Computed values

formula; symmetry; functional; electrons per atom (filled shells, Ga 4p); band centre from the Fermi level (filled shells, Ga 4p) [eV]; electrons per atom (filled shells, C 2p); band centre from the Fermi level (filled shells, C 2p) [eV]
Ti2Cr4Ga3C3; C2/c; r²SCAN; 2.3; -3.57; 3.3; -4.58